compound & symmetry & system & theory & remark & result & observed \\
\hline
CoPtO$_{2}$ & R$\bar{3}$m, No. 166 & [1$\bar{1}$00], [0001] shear strain component = +3.38% & SOGGA11 & - & density of states within about 0.2 eV of the Fermi level 0.178 states/eV per atom; mean Fermi velocity 6.203 10⁵ m/s; energy relative to the unstrained cell 2.720 meV/atom; shear stress 2.530 GPa & - \\
AlAgBaF$_{6}$ & P312, No. 149 & - & DFT (PBEsol) & without LO-TO splitting & top optical phonon 552 cm-1 & - \\
MoTaTi$_{4}$Zr$_{2}$Ge$_{4}$ & I4mm, No. 107 & - & DFT (PBEsol) & - & theoretical band gap 0.00 eV & - \\
Sc$_{4}$SSe$_{5}$ & C2/m, No. 12 & uniaxial strain ε = +0.8% along [100] & r2SCAN meta-GGA & - & density of states within about 0.2 eV of the Fermi level 0.059 states/eV per atom; energy relative to the unstrained cell 0.426 meV/atom; uniaxial stress, positive in tension 0.769 GPa & - \\
AlSb$_{2}$GaN$_{4}$ & I$\bar{4}$, No. 82 & - & WC & - & density of states within about 0.2 eV of the Fermi level 0.293 states/eV per atom & - \\
CuC2N3 & Pnma & -2% biaxial strain in the (001) plane & r2SCAN meta-GGA & doubtful & mean electron mass 0.69 m_e & - \\
SnIn$_{6}$Sr$_{2}$ & P$\bar{3}$m1, No. 164 & - & r²SCAN+SOC & - & volume 28.7 Å³/atom & - \\
BeO & P42/mnm & +3% biaxial strain in the (100) plane, other dimensions held & DFT-LDA & - & theoretical smallest direct gap 6.671 eV & unstrained BeO (wurtzite, P63mc): band gap 10.5 eV (approximate value) \\
MgCo6GaC2 & Fm-3m & - & DFT (PBEsol) & - & net moment 0.09 μB/atom & - \\
SnInCu & P4mm, No. 99 & at 2 GPa & DFT (PBEsol) & - & density of states within about 0.2 eV of the Fermi level 0.403 states/eV per atom & - \\
TaNb3Fe8 & R3m & spins ferromagnetic & HSE06 hybrid DFT & - & density of states within about 0.4 eV of the Fermi level 0.548 states/eV per atom; spin polarisation near the Fermi level 56.45 %; largest spin moment on one atom 3.129 μB & - \\
HgCd$_{5}$S$_{3}$Te$_{3}$ & Cm, No. 8 & - & AM05+U & doubtful: the gap is so narrow that the bands may be inverted & mean electron mass 0.05 m_e & - \\
SnCdSTe & P4/mmm, No. 123 & at 2 GPa & r2SCAN meta-GGA & - & volume 25.6 Å³/atom & - \\
Mo$_{7}$Mn & P4/mmm, No. 123 & biaxially strained by +0.8% in the (100) plane & DFT (PBEsol) & - & lattice constant c 6.224 Å; density 10.09 g/cm³; mean distance to the nearest neighbour 2.672 Å; shortest distance from Mn to its first shell of neighbours 2.668 Å; longest distance from Mn to its first shell of neighbours 2.697 Å; strain normal to the (100) plane -0.722 % & - \\
Al$_{5}$GaP$_{5}$As & P3m1, No. 156 & biaxially strained by -3.6% in the (0001) plane & PET-OMAD-S (machine-learned potential) & - & volume 19.7 Å³/atom & - \\
SnMgPb$_{2}$S$_{4}$ & R$\bar{3}$m, No. 166 & - & PET-OMAD-S (machine-learned potential) & - & shear modulus (Hill average) 31.10 GPa; Young's modulus (Hill average) 79.35 GPa; elastic constant C11 90.20 GPa; elastic constant C12 35.84 GPa; elastic constant C13 45.59 GPa; elastic constant C33 98.62 GPa & - \\